First-principles data

formula, symmetry, system, method, computed bandgap energy [eV]
Zr2Zn3, Cmcm, "(001) surface, 8.4 Å film", HSE06, 0.00